Q: What does r2SCAN give for Rb2Sc2In2O7 (P-31m)?
A: The shear modulus is 47 GPa and the Young's modulus is 122 GPa.

Task: estimate the r2SCAN result for CuGe2As3 (Cc).
Answer: shear modulus 43 GPa and Young's modulus 107 GPa

Task: estimate the r2SCAN result for WSn3O6 (P1).
Answer: shear modulus 7 GPa and Young's modulus 16 GPa

Task: estimate the r2SCAN result for PbZn2SiAs4 (I-4).
Answer: shear modulus 37 GPa and Young's modulus 92 GPa

Task: estimate the r2SCAN result for Sc2TeO6 (P321).
Answer: shear modulus 73 GPa and Young's modulus 191 GPa

Q: What does r2SCAN give for CaNiF6 (R-3)?
A: The shear modulus is 19 GPa and the Young's modulus is 46 GPa.

Task: estimate the r²SCAN+U result for W2ZnCuO8 (P1).
Answer: shear modulus 54 GPa and Young's modulus 141 GPa

Q: What does r2SCAN give for Sn2CaO4 (Imma)?
A: The shear modulus is 19 GPa and the Young's modulus is 53 GPa.

Q: What does r2SCAN give for CaLaAlO4 (Cmcm)?
A: The shear modulus is 97 GPa and the Young's modulus is 244 GPa.

Q: What does r²SCAN+U give for NiGeO3 (R3c)?
A: The shear modulus is 116 GPa and the Young's modulus is 296 GPa.

Q: What does r²SCAN+rVV10 give for GaCdCuS3 (Cm)?
A: The shear modulus is 27 GPa and the Young's modulus is 72 GPa.

Task: estimate the r2SCAN result for Ti2Al2BaO8 (P-3).
Answer: shear modulus 29 GPa and Young's modulus 77 GPa

Task: estimate the r2SCAN result for half-Heusler SnPdTi.
Answer: shear modulus 53 GPa and Young's modulus 141 GPa

Q: What does r2SCAN give for Nb2Mg4O9 (P-3c1)?
A: The shear modulus is 80 GPa and the Young's modulus is 206 GPa.

Task: estimate the r2SCAN result for PbNaF3 (R3c).
Answer: shear modulus 14 GPa and Young's modulus 36 GPa

Task: estimate the r2SCAN result for Sn3Cd6Ba2 (P-62m).
Answer: shear modulus 25 GPa and Young's modulus 63 GPa